Computed values

crystal  space group  functional  remark  result  expt.
Fm3̄m Au(111) on top of F4̄3m BeS(100), lattice match 2  -  r2SCAN+rVV10  this method failed a lab check: work of separation  work of separation W_sep 0.951 J/m^2  -
Pnma CaSnO₃(001) contacted by Pm3̄m YPt₃(110), lattice match 2  -  r2SCAN+rVV10 with HSE06 band edges  this method failed a lab check: a barrier's change between two metals on one substrate  Schottky barrier to the conduction band 0.852 eV; Schottky barrier to the valence band 3.36 eV  -
Ca₀.₅Pb₀.₅HfO₃/BaSnO₃ heterojunction on Ca₀.₅Pb₀.₅HfO₃(001)  -  a dielectric-dependent hybrid + spin-orbit coupling  this method failed a lab check: barrier for electrons  barrier height for electrons going from Ca₀.₅Pb₀.₅HfO₃ to BaSnO₃ -2.55 eV  -
Fd-3m LaPt2(100) on I41/amd TiO2(112)  -  r2SCAN+rVV10  -  minimum atom–atom distance between film and substrate 2.23 Å; potential step due to the interface dipole -2.72 eV  -
Fd3̄m HfW₂(111) on top of P3̄m1 La₂O₂S(0001)  -  r2SCAN+rVV10  -  minimum atom–atom distance between film and substrate 2.06 Å; potential step due to the interface dipole 1.44 eV  -
P4/mmm TiAlN₂(001) [rock salt (100)] on top of P6₃/mmc YCuO₂(112̄2), lattice match 3  -  r2SCAN+rVV10  -  minimum atom–atom distance between film and substrate 1.81 Å; potential step due to the interface dipole 1.17 eV  -
HfSi/InP(110) stack  -  r2SCAN with HSE06 band edges  this method failed a lab check: a barrier's change between two contacts on one III–V crystal; this method failed a lab check: a barrier's change between two nitrides or other such compounds on Si or Ge  Schottky barrier to the conduction band 0.398 eV; Schottky barrier to the valence band 0.938 eV  -
Ba₂HgIn₃  No. 8  r²SCAN  -  minimum coincidence cell area A_min on GaN(0001) for misfit up to 2% 219 Å²; misfit strain for the best simple lattice match to GaN(0001) 18.5 %  -
Fm3̄m CaSe(100)/I4/mmm Ba₂SnO₄(001) heterostructure  -  r2SCAN+rVV10 with HSE06 band edges  -  barrier height for holes going from CaSe to Ba₂SnO₄ 2.36 eV; barrier height for electrons going from Ba₂SnO₄ to CaSe 0.781 eV  -
I-4 ZnAl2Te4(100) on Pm-3m BaSnO3(110), fit 3  -  r2SCAN+rVV10 with HSE06 band edges  -  barrier height for holes going from ZnAl₂Te₄ to BaSnO₃ 1.52 eV; barrier height for electrons going from BaSnO₃ to ZnAl₂Te₄ 1.13 eV  -
Zr3Co  Cmcm  r²SCAN  -  D_calc 6.93 g/cc; formation energy with respect to competing phases 24 meV/atom; cohesive energy 5.58 eV/atom; N(E_F) 0.99 per eV per atom  density 7.07 g/cm³ (PuBr3 (BRe3) type)
P4/mbm V₃B₂(201) on top of Cmcm Zr₃AlN(001)  -  r2SCAN+rVV10  -  work of separation W_sep 3.85 J/m^2; minimum atom–atom distance between film and substrate 2.11 Å; junction contact potential 0.671 eV  -
Pm3̄m LaCd(110) on top of Pm3̄m CoAl(110), lattice match 2  -  r2SCAN+rVV10  -  work of separation W_sep 2.68 J/m^2; minimum atom–atom distance between film and substrate 2.51 Å; junction contact potential -1.64 eV  -
Fm-3m Al(110) on Pnma NdGaO3(001)  -  r2SCAN+rVV10  this method failed a lab check: work of separation  work of separation W_sep 1.87 J/m^2  -
P3̄m1 MgI₂(0001)/P6₃mc CdS(0001)B heterostructure, lattice match 2  -  r2SCAN+rVV10 with HSE06 band edges  -  barrier height for holes going from MgI₂ to CdS -1.27 eV; barrier height for electrons going from CdS to MgI₂ 0.674 eV  -
Ibam SiSe2(010) on F-43m InP(110), fit 2  -  r2SCAN+rVV10 with HSE06 band edges  -  barrier height for holes going from SiSe₂ to InP -0.850 eV; barrier height for electrons going from InP to SiSe₂ 0.425 eV  -